Simulation summary

- all-amorphous Al₂O₃-on-SiO₂ stack, Al atom (bonded to 3 O at 1.74 to 1.89 Å and 1 Al at 2.67 Å; 1.4 Å from the defect's centre; at the interface) at an O vacancy (charge 0; 0.5 Å into the amorphous Al2O3 from the interface) in a stack: PBEsol ΔSCF on HSE06 geometries (remark: atoms' shifts narrowly missed their lab check; one small model of the interface; the frozen core made Al's shifts 12% off in test molecules) Al 2p binding energy shift relative to the average inside the defect-free amorphous Al₂O₃ -0.41 eV, Al 2p initial-state shift with respect to the average binding energy in the interior of the amorphous Al₂O₃ without the defect -0.13 eV, final-state term in ΔEB(Al 2p), taking the interior mean of the defect-free amorphous Al₂O₃ as zero -0.28 eV
- single-layer MoS₂ with an amorphous Al₂O₃ overlayer, Al atom (bonded to 4 O at 1.81 to 1.85 Å and 1 F at 2.04 Å; bonded to the added F; 3.0 Å into the amorphous Al2O3 from the interface) at an O dangling bond (backed by two Al) with F in place of the O (charge 0; 2.0 Å into the amorphous Al2O3 from the interface) in a stack: r²SCAN ΔSCF on HSE06+D3(BJ) geometries (remark: atoms' shifts narrowly missed their lab check; one small model of the interface; the frozen core made Al's shifts 12% off in test molecules) ΔEB(Al 2p) relative to the same atom in the defect-free system 0.27 eV
- 4H-SiC(0001) with an overlayer of Al₂O₃, Al atom (bonded to 5 O at 1.86 to 2.02 Å; 2.9 Å from the defect's centre; 4.3 Å into the amorphous Al2O3 from the interface at the C face (000-1) of 4H-SiC) at an O vacancy (charge +2; 5.3 Å into the amorphous Al2O3 from the interface at the C face (000-1) of 4H-SiC) in a stack: r²SCAN ΔSCF on HSE06 geometries (remark: atoms' shifts narrowly missed their lab check; one small model of the interface; includes a wider rearrangement of the stack; the frozen core made Al's shifts 12% off in test molecules) ΔEB(Al 2p) relative to the same atom in the defect-free system 1.25 eV
- all-amorphous Al₂O₃-on-InGaZnO₄ stack, Al atom (bonded to 3 O at 1.73 to 1.74 Å and 1 Cl at 2.18 Å; bonded to the added Cl; 3.9 Å into the amorphous Al2O3 from the interface) at an O vacancy with added Cl (charge +1; 2.1 Å into the amorphous Al2O3 from the interface) in a stack: PBEsol ΔSCF on HSE06 geometries (remark: atoms' shifts narrowly missed their lab check; one small model of the interface; includes a wider rearrangement of the stack; the frozen core made Al's shifts 12% off in test molecules) Al 2p binding energy shift relative to the average inside the defect-free amorphous Al₂O₃ 0.30 eV, Al 2p initial-state shift with respect to the average binding energy in the interior of the amorphous Al₂O₃ without the defect 0.35 eV, final-state term in ΔEB(Al 2p), taking the interior mean of the defect-free amorphous Al₂O₃ as zero -0.05 eV
- Al2O3 on cation-terminated In0.5Ga0.5As(001), Al atom (bonded to 4 O at 1.75 to 1.79 Å; 1.9 Å from the defect's centre; 3.3 Å into the amorphous Al2O3 from the interface) at an O vacancy (charge 0; 1.7 Å into the amorphous Al2O3 from the interface) in a stack: PBEsol ΔSCF on HSE06 geometries (remark: atoms' shifts narrowly missed their lab check; one small model of the interface; the alloy is an ordered stand-in; includes a wider rearrangement of the stack; its carriers may lie in a trap of the stack's own; the frozen core made Al's shifts 12% off in test molecules) Al 2p binding energy shift relative to the average inside the defect-free amorphous Al₂O₃ 0.50 eV, Al 2p initial-state shift with respect to the average binding energy in the interior of the amorphous Al₂O₃ without the defect 0.54 eV, final-state term in ΔEB(Al 2p), taking the interior mean of the defect-free amorphous Al₂O₃ as zero -0.04 eV
- cubic yttrium(III) oxide (Ia-3), pair made of Al replacing Y and an Y vacancy (Al_Y–V_Y), charge -3, on the Y site with 6 O at 2.28 Å and the Y site with 6 O at 2.25 to 2.33 Å, atom: Al with 4 O at 1.77 to 1.87 Å, part of the defect: PBEsol ΔSCF on r²SCAN geometries (remark: such values missed their lab check, which had only other elements) Al 2p binding energy minus that of aluminum substituting for yttrium in charge state 0 -1.09 eV
- α-Al2O3 (R-3c), F on O's site next to Zn on Al's site, charge -2, atom: Al with 1 F at 1.77 Å and 5 O at 1.89 to 2.05 Å, 1.8 Å from the defect: r²SCAN ΔSCF (remark: such values missed their lab check, which had only other elements) binding-energy shift of the Al 2p photoemission peak from its position in the defect-free material -0.70 eV, initial-state Al 2p binding-energy shift with respect to the pristine crystal -0.41 eV, screening contribution to the Al 2p binding-energy shift with respect to the pristine crystal -0.29 eV